First-principles data

r2SCAN meta-GGA run on KAgRuCl6 [P312], neutral K interstitial, 27-atom cell finished: M_tot per cell = 5 μ_B, maximum local spin moment = 1.155 μ_B
N12 run on Co7Al [Fm-3m], Ga substituting for Co (next to 12 Co), 1 in 28 (remark: doubtful) finished: M_tot per cell = 35.94 μ_B
LAK run on BiSb3Se4Te2, P on the Te site (P_{Te}) (next to 1 Bi and 5 Sb) in a sheet, sublattice concentration 1/4 (remark: doubtful) finished: M_tot per cell = 0.333 μ_B, maximum local spin moment = 0.064 μ_B
DFT (PBEsol) run on Na3POS3 [Cmc21], N substituting for O, 1 in 4 finished: M_tot per cell = 1 μ_B, maximum local spin moment = 0.392 μ_B